DFT results

formula  method  remark  log10 of the upper-bound first-order rate constant (s⁻¹) in the high-pressure limit at 200 °C  log10 of the upper-bound first-order rate constant (s⁻¹) in the high-pressure limit at 300 °C  log10 of the upper-bound first-order rate constant (s⁻¹) in the high-pressure limit at 400 °C
gas-phase reaction FeCpCl(CO)2 → FeCl(CO)2 + Cp  a collision-limit estimate on ωB97M(2)//PBE0-D3(BJ)  not checked against measurements; far from the other functionals; a ground state's spin is unsure  -28.7  -19.8  -13.6
the gas-phase reaction AsCl2(NMe2) → AsCl2 + NMe2  a collision-limit estimate on PBE0-D3(BJ)  not checked against measurements  -7.1  -2.6  0.7
gas-phase reaction Hf(OMe)3(OiPr) → Hf(OMe)2(OiPr) + OMe  a collision-limit estimate on PBE0-D3(BJ)  not checked against measurements  -31.1  -22.1  -15.8
the gas-phase reaction PPhCl2 → PCl2 + Ph  a collision-limit estimate on ωB97M-V//PBE0-D3(BJ)  not checked against measurements  -17.9  -11.4  -6.8